Simulation summary

HISS predicts that an As dangling bond backed by one each of As, Ga and In, with an Cl atom added, near the interface of Al2O3 on As-terminated In0.5Ga0.5As(001) (1.3 Å into the In0.5Ga0.5As from interface 2, the lower As-terminated (001) face of In0.5Ga0.5As against Al2O3) (remark: one site in one model; a lower structure may be missing; the passivant also bonds to other atoms; the passivant doesn't stay bonded at the defect; the defect moves or rebonds away from this site; a nearby site is lower; a lower state of another sort isn't counted; the same calculation in HSE06 missed its lab check) has a transition level above valence band of In0.5Ga0.5As (0/-1) of 0.17 eV.

HISS predicts that an interfacial As-vacancy–F complex in the coherently strained In0.5Ga0.5As/InP(001) heterostructure (0.8 Å into the In0.5Ga0.5As from interface 1) (remark: one site in one model; its depth differs with its charge; the same calculation in HSE06 missed its lab check) has a transition level above valence band of In0.5Ga0.5As (+2/0) of 0.42 eV.